DFT results

K3CuCl5 (space group I422, No. 97) / r2SCAN+U+rVV10 / mean Bader charge on potassium atoms 0.86 e / mean Bader charge on copper atoms 0.98 e / mean Bader charge on chlorine atoms -0.72 e
C12H22B12Cl12N4 (space group P-1, No. 2) / r2SCAN+rVV10 / mean Bader charge on carbon atoms 0.43 e / mean Bader charge on hydrogen atoms 0.09 e / mean Bader charge on boron atoms 0.57 e / mean Bader charge on nitrogen atoms -1.34 e / mean Bader charge on chlorine atoms -0.72 e
MgCdPdO4 (space group Imma, No. 74) / r2SCAN / mean Bader charge on magnesium atoms 1.75 e / mean Bader charge on cadmium atoms 1.28 e / mean Bader charge on palladium atoms 1.47 e / mean Bader charge on oxygen atoms -1.13 e
CaB2S4 (space group Cc, No. 9) / r2SCAN / mean Bader charge on calcium atoms 1.59 e / mean Bader charge on boron atoms 1.71 e / mean Bader charge on sulfur atoms -1.25 e
Sr3Y2O6 (space group I4/mmm) / r2SCAN / mean Bader charge on strontium atoms 1.59 e / mean Bader charge on yttrium atoms 2.09 e / mean Bader charge on oxygen atoms -1.49 e
Na2ZrF6 (space group P21/c, No. 14) / r2SCAN / mean Bader charge on sodium atoms 0.91 e / mean Bader charge on zirconium atoms 2.87 e / mean Bader charge on fluorine atoms -0.78 e
bronze-phase TiO2 / r2SCAN / mean Bader charge on titanium atoms 2.35 e / mean Bader charge on oxygen atoms -1.18 e
Ba2Pt3InSn4 (space group P-4m2, No. 115) / r2SCAN / mean Bader charge on barium atoms 1.28 e / mean Bader charge on platinum atoms -1.28 e / mean Bader charge on indium atoms 0.11 e / mean Bader charge on tin atoms 0.29 e
PdAl4Ge (space group I41/amd, No. 141) / r2SCAN / mean Bader charge on palladium atoms -3.99 e / mean Bader charge on aluminum atoms 1.66 e / mean Bader charge on germanium atoms -2.64 e
La2VAgN (space group P4/mmm, No. 123) / r2SCAN / mean Bader charge on lanthanum atoms 1.37 e / mean Bader charge on vanadium atoms 0.43 e / mean Bader charge on silver atoms -1.34 e / mean Bader charge on nitrogen atoms -1.82 e
BaOs2O6 (space group P-31m, No. 162) / r2SCAN / mean Bader charge on barium atoms 1.71 e / mean Bader charge on osmium atoms 2.32 e / mean Bader charge on oxygen atoms -1.06 e
C18H32CdN6O8 (space group C2, No. 5) / r2SCAN+rVV10 / mean Bader charge on nitrogen atoms -1.27 e / mean Bader charge on hydrogen atoms 0.14 e / mean Bader charge on cadmium atoms 1.32 e / mean Bader charge on carbon atoms 0.65 e / mean Bader charge on oxygen atoms -1.26 e
BaNiPu2N4 (space group Cmcm) / r2SCAN / mean Bader charge on barium atoms 1.38 e / mean Bader charge on nickel atoms 0.63 e / mean Bader charge on plutonium atoms 1.99 e / mean Bader charge on nitrogen atoms -1.50 e
W2C (space group Pbcn) / r2SCAN / mean Bader charge on tungsten atoms 0.88 e / mean Bader charge on carbon atoms -1.76 e
LaRh4B (space group P6/mmm, No. 191) / r2SCAN / mean Bader charge on lanthanum atoms 1.59 e / mean Bader charge on rhodium atoms -0.39 e / mean Bader charge on boron atoms -0.01 e
LaPtGe (space group Imm2) / r2SCAN / mean Bader charge on lanthanum atoms 1.57 e / mean Bader charge on platinum atoms -1.25 e / mean Bader charge on germanium atoms -0.32 e